First-principles data

Crystal  Symmetry  System  Method  Remark  Defect–dislocation interaction energy, attraction counted as positive, Fermi energy 0.49 eV above the valence band edge [eV]  Defect–dislocation interaction energy, attraction counted as positive, Fermi energy 2.91 eV above the valence band edge [eV]
hexagonal SiC (silicon carbide)  P6_3mc  F interstitial at the C-core 90° basal Shockley partial dislocation, 4H polytype, Burgers vector 1/3⟨1-100⟩, line along ⟨11-20⟩, glide plane (0001), core structure: glide set, with the double-period reconstruction, one defect per 12.3 Å of line  HSE06 on r2SCAN geometries  the same calculation in r2SCAN missed its lab check in Si  2.76  1.70